First-principles data

Ag2SnTe3 (Cmc21, orthorhombic) by PET-MAD-S 1.6 (machine-learned potential) => formation energy -0.16 eV/atom
Al4ZrTiO10 (Amm2, orthorhombic) by SevenNet-l3i5 (machine-learned potential) => formation energy -3.03 eV/atom
Ni7SiAs2 (I4/mmm) by PBEsol => formation energy -0.35 eV/atom
NaZnP (P-6m2, hexagonal) by PET-MAD-S 1.6 (machine-learned potential) => formation energy -0.53 eV/atom
Pb3HgSTe3 (R3m, rhombohedral) by MACE-MPA-0 (machine-learned potential) => formation energy -0.34 eV/atom
Y3NbO7 (Cmcm, orthorhombic) by HSE06 (remark: doubtful: it includes the strain energy of another functional's geometry) => formation energy -3.48 eV/atom
Hf2Zr2RuRh3 (P1, triclinic) by HSE06 (remark: doubtful: it includes the strain energy of another functional's geometry) => formation energy -0.98 eV/atom
Sr2Ca2Si3GeN4 (Pm, monoclinic) by r2SCAN (remark: doubtful: it includes the strain energy of another functional's geometry) => formation energy -0.83 eV/atom
TiW2 (P63/mmc) by PET-OMat-S (machine-learned potential) => formation energy 0.08 eV/atom
PtPd5 (P-62m, hexagonal) by MACE-MPA-0 (machine-learned potential) => formation energy 0.01 eV/atom
Hf2RhNi3Al2 (P3m1, trigonal) by optPBE-vdW (remark: doubtful: it includes the strain energy of another functional's geometry) => formation energy -0.70 eV/atom
Si2Se3 (P-31m, trigonal) by HSE06 (remark: doubtful: it includes the strain energy of another functional's geometry) => formation energy -0.23 eV/atom
BaPO3 (Fm-3m) by RPA@r2SCAN => formation energy -2.07 eV/atom
YTi2BiO6 (I4mm, tetragonal) by r2SCAN => formation energy -2.77 eV/atom
NbMo2Se4Te2 (P-6m2, hexagonal) by LDA => formation energy -0.54 eV/atom
Pb6S2SeTe3 (Pmmm, orthorhombic) by r2SCAN+rVV10 => formation energy -0.53 eV/atom
Mn3Pd (Imm2, orthorhombic) by MACE-MPA-0 (machine-learned potential) => formation energy 0.06 eV/atom
Cu2ZnGeSe4 (Aem2) by PBEsol => formation energy -0.34 eV/atom
Sr2CrNbO6 (Fm-3m, cubic), FM by PBEsol => formation energy -2.87 eV/atom
Ca2LiGe3Al4 (P-4m2) by r2SCAN+rVV10 => formation energy -0.29 eV/atom
ZrTaPt8 (Cmmm, orthorhombic) by r2SCAN => formation energy -0.39 eV/atom
Hf2Rh2GaAl (P-6m2, hexagonal) by optPBE-vdW => formation energy -0.74 eV/atom
ThTeF2 (Pmmn, orthorhombic) by r2SCAN => formation energy -3.31 eV/atom
Sc2Pd6B (Fm-3m, cubic) by SevenNet-0 (machine-learned potential) => formation energy -0.83 eV/atom